Calculated properties

M-type lutetium tantalate, Ta-on-Lu antisite | the study of a defect (r²SCAN, against HSE06's band edges) | formation energy of the defect with the Fermi level at mid-gap, under growth conditions that favour it: -1.22 eV